formula	symmetry	case	functional	γ_surf [J m-2]
chalcopyrite AIS	I-42d, #122	(110) facet, film 8.2 angstroms in thickness	PET-OMat-S+D3(BJ) (machine-learned potential)	0.56